First-principles data

A Zn atom (bonded to 4 O; 3.53 Å from the defect) at interstitial H (charge -1; as H on metal; nearest metals Ga at 1.6 Å, Ga at 2.0 Å, In at 2.6 Å, Zn at 3.5 Å and Zn at 3.5 Å) in amorphous phase of InGaZnO$_{4}$ (270 K/ps quench) was studied in r²SCAN (remark: not checked against measurements; a learned potential made the glass; usually not the lowest form at this charge; without the cell's charged background, about 0.2 eV higher per unit of positive charge; with the core hole its sign may differ), where its initial-state Zn 1s core-level binding energy shift relative to the Zn average in the defect-free film equals -0.04 eV and its initial-state zinc 1s core-electron binding energy minus that of the same atom without the defect equals 0.02 eV.
Within r2SCAN+rVV10, HfCl4 adsorbed on bare zinc-blende ZnS(110) (0.82 intact molecules per nm²) is found to have a substrate deformation energy E$_{def}$,sub of 0.49 eV, a ΔE$_{def}$ of the adsorbate of 1.23 eV, an interaction energy between the deformed adsorbate and the deformed surface of -3.04 eV, a change in nonlocal dispersion energy on adsorption of -0.45 eV, a change in vibrational zero-point energy (ZPE) due to adsorption of 0.02 eV and a highest harmonic vibrational frequency of the adsorbate of 381 cm⁻¹.
A surface O atom (bonded to H and Hf, and to Hf of the adsorbate; 0.9 Å below the adsorbate-free surface's top heavy atom) beside the adsorbed product of the step O-HfCl3* + H2O → O-HfCl2(OH)* + HCl (earlier: HfCl4 binds at O-H and loses Cl as HCl) on amorphous HfO2 with 6.7 OH per nm² (coverage 0.84 per nm²) was studied in HSE06 ΔSCF on r2SCAN+rVV10 geometries (remark: its lab check passed, but had no case like this; one small patch, and a learned potential made the glass; the product may have lower forms), where its E$_{B}$(O 1s) (adsorbate-free surface E$_{vac}$ = 0, calibrated to one experimental line) equals 536.62 eV and its oxygen 1s core-electron binding energy shift (ΔCEBE) from the same level in the substrate equals 2.28 eV.
a-Co$_{35}$Al$_{65}$ (melt-quenched, static structure) was studied in LDA + Kubo-Greenwood on PBEsol geometries (remark: the same calculation in r2SCAN missed its lab check on glasses; a learned potential made the glass), where its residual dc resistivity equals 195 uOhm cm.
Within LDA, 4L MoS$_{2}$ (AbA/BcB/AbA/BcB) (registry given bottom first, anions in caps, symmetric dual-gate FET doping, electronic T = 300 K, frozen ions) (remark: not checked against measurements; rough if the carriers fill a light pocket) is found to have an E$_{F}$ − E$_{V}$ at p = 3×10¹³ cm⁻² of -96 meV, an E$_{F}$ − E$_{V}$ at p = 1×10¹³ cm⁻² of -24 meV, an E$_{F}$ − E$_{V}$ at p = 0.3×10¹³ cm⁻² of 20 meV, a Fermi energy minus conduction-band-edge energy for a 2D electron concentration of 0.3×10¹³ cm⁻² of -70 meV, a Fermi energy minus conduction-band-edge energy for a 2D electron concentration of 1×10¹³ cm⁻² of -37 meV and a Fermi energy minus conduction-band-edge energy for a 2D electron concentration of 3×10¹³ cm⁻² of -3 meV.
Within r²SCAN, geversite (PtSb$_{2}$) (r2SCAN-optimized geometry) (remark: its Fermi surface is small, so slight doping could change this greatly; it has a gap, or nearly one, in some functional, so may be no metal) is found to have a mean Fermi velocity v$_{F}$ of 3.07 ×10⁵ m/s.
the gas-phase oxidative addition MoCp(CO)(NO) + SiH4 → MoH(SiH3)Cp(CO)(NO) was studied in ωB97X-D3(BJ) (remark: the bond is only partly broken in the product), where its charge on the molybdenum centre in the product by Hirshfeld partitioning equals 0.34 e.
Within r2SCAN+rVV10, the etch step (*Si)2(*SiI)SiI + I2(g) → (*Si)2SiI2 + *SiI2 (I2 breaking the Si-Si dimer bond) on Si(100)-(2×1) passivated with one I per dimer atom (two per dimer) (cell area 1.18 nm²) (remark: this method missed its lab check on barriers; a lower path may exist; includes the strain of a crowded layer) is found to have a ΔE‡ relative to the adsorbed state of 3.21 eV and a transition-state energy vs. reactants at infinite separation of 2.84 eV.